DFT results

rev-vdW-DF2 on r2SCAN+rVV10 geometries gives one He atom in non-crystalline MgAl₂O₄ (remark: not checked against measurements; a learned potential made the glass) an energy barrier for permeation from the gas phase to the highest saddle point on the most favourable path through the glass, median across 5 simulation cells of 1.65 eV and a median diffusion barrier over 5 cells (highest point on the lowest-barrier path through the glass, relative to the lowest-energy site) of 1.33 eV.
HSE06 gives extra O atom at an interstitial site near the amorphous Al₂O₃/amorphous SiO₂ interface (on the amorphous SiO₂ side of interface 1 at 5.6 Å, 1 O + 1 Si neighbours in the +1 state and 2 Si in the -2 state) (remark: one site in one model) a net spin magnetic moment in charge state 0 of 0.00 Bohr magnetons, a nearest-neighbour distance of the O atom (O–O), q = 0 of 1.446 Å and an IAO atomic charge of O for the defect in charge state 0 of -0.47 e.
PBEsol on HSE06 geometries predicts that a beryllium-for-aluminum substitution neighboring a beryllium-for-aluminum substitution (Be_{Al}–Be_{Al}) in wurtzite AlN (charge -1, spin 1/2, about Cs symmetry, nucleus: N with 1 Be at 1.71 Å and 3 Al at 1.88 Å, 3.22 Å from the atom with the most spin) has an isotropic part of the nitrogen-14 hyperfine tensor of 1.46 MHz, a ¹⁴N anisotropic hyperfine constant b (A∥ = a + 2b) of 1.39 MHz, an e²Qq/h (¹⁴N) of -0.32 MHz and a Voronoi atomic spin population ρ of 0.025 electrons.
r2SCAN+rVV10 gives the added Ga atom (originally bonded to 6 F) carrying 1 NH3 on GaF3(01-12) with one added GaF3 unit (2.01 nm² cell) a Ga Bader charge of 2.05 e, an overall QTAIM (Bader) charge of the ligands of 0.25 e, an outward displacement of the Ga atom of 0.68 Å, a shortest bond distance from the Ga atom to the surface of 1.82 Å and a remaining back-bond count of the Ga atom to the surface of 2.